Formula; Space group; System; Theory; d_NN(Br–W) at q = +1 [angstrom]; Br dopant offset from the lattice site at q = +1 [angstrom]; d_NN(Br–W) at q = 0 [angstrom]; Br dopant offset from the lattice site at q = 0 [angstrom]
2H-WSe2; P63/mmc; Br on Se's site; DD-RSH-CAM; 2.57; 0.05; 2.60; 0.12